Computed values

When Ce(C2H3O2)2(H2O)6+ = Ce(C2H3O2)2(OH)(H2O)3 + 2 H2O + H+ (aqueous) (ligand, in any protonation state: acetate) is calculated with LC-ωPBE-D3(BJ)/SMD//B3LYP-D4 with no outer waters and a literature proton hydration energy (remark: the same calculation in ωB97M-V/SMD missed its lab check; the method's mean absolute error on like measurements is 4.1 log units), the acid ionization constant (pK_a) at 25 °C is 10.5.
We ran LAK on r2SCAN geometries on an O atom (bonded to 1 Ga and 3 Zn; 3.71 Å from the defect) at an O vacancy with one H 4.8 Å away (charge -1; as H on metal; the missing O was bonded to 1 In and 2 Zn; the metals nearest to the vacant site are In at 1.4 Å, Zn at 2.0 Å, Zn at 2.5 Å, Zn at 3.1 Å and Zn at 3.3 Å) in amorphous indium gallium zinc oxide with an atomic ratio of In:Ga:Zn = 1:1:2 (remark: such values missed their lab check; a learned potential made the glass; metals trap two of the electrons, and in HSE06 such forms are almost never as stable as charge +1) and found that its NQCC C_Q for ¹⁷O is -2.01 MHz.
When an O atom (bonded to 1 In, 1 Ga and 1 Zn; 3.88 Å from the defect) at an O vacancy (charge +2; the missing O was bonded to 3 In; nearest metals In at 2.5 Å, In at 2.6 Å, In at 3.0 Å, Zn at 3.2 Å and Zn at 3.4 Å) in amorphous indium gallium zinc oxide with an atomic ratio of In:Ga:Zn = 3:1:2 is calculated with r2SCAN meta-GGA (remark: such values missed their lab check; a learned potential made the glass), the NQCC C_Q for ¹⁷O is 3.71 MHz and the electric field gradient asymmetry parameter is 0.83.
When diffusion of the interstitial C along the coincidence interface of C54 TiSi2(001) with bcc Ta(110) (matched at 6:15 surface cells, rotated by 10.7°, Ta strained by 1.6% and 0.2%, with a the shortest axis and c the longest) is calculated with r2SCAN meta-GGA (remark: this method missed its lab check; an idealized interface; the defect probably lies lower away from the interface), the E_seg relative to the same defect in bulk TiSi2 (negative = bound) is -3.21 eV.